Ba3In4O9 (R32), (02-27) surface, ending in BaIn2O3 (out of Ba3In4O7) over O, from the bulk band edges by DFT (r2SCAN) → CBM depth below vacuum 2.62 eV
CaNpBr6 (C2/m) by hybrid DFT (HSE06) → calculated single-layer band gap 2.92 eV